second transition state in the aqueous cleavage of the Si-O bond of Si(OSi(OH)3)2(OH)-OSi(OH)3 (a cluster model of SiO2) by HF, 3 further explicit waters, etchant at 1 mol/L, associative path; at this point: Si-O breaks and H transfer by B3LYP-D4/C-PCM → length of the Si–O bond to the leaving group 1.932 angstrom, imaginary frequency (absolute value) 618 cm^-1